{"formula": "Pb₇S₄Se₃", "sg": "R3m", "xc": "GGA-PBE", "remark": "doubtful", "harmonic mean of the directional hole effective masses [m_e]": 0.154}
{"formula": "InGaN2", "sg": "R-3m", "xc": "PET-MAD-S 1.6 (machine-learned potential)", "average volume per atom [Å³ per atom]": 11.0}
{"formula": "Na4RuIrO6", "sg": "C2", "xc": "PBE0@PBE", "net magnetization [μB/atom]": 0.25}
{"formula": "Cs₂LiAlH₆", "sg": "Fm3̄m", "xc": "GGA-PBEsol", "c44 [GPa]": 30.55, "Poisson's ratio ν_H in the Hill approximation": 0.348}